Calculated properties

| compound | case | method | remark | net s spin on the atom (in its PAW sphere) [electrons] |
|---|---|---|---|---|
| InGaZnO4 (amorphous) | H atom (neighbours Zn at 1.78 Å (which has 4 O), Zn at 1.84 Å (4 O); nearest O at 2.36 and 2.58 Å) with the most spin in its sphere at an O vacancy holding two H (charge +1; as two H on metals; the missing O was bonded to 2 In, 1 Ga and 1 Zn; nearest metals Ga at 2.1 Å, In at 2.2 Å, Zn at 2.3 Å, In at 2.5 Å and Zn at 3.2 Å) | r²SCAN | a learned potential made the glass; the structure isn't a minimum in HSE06; this form is never the stable one in HSE06 | 0.191 |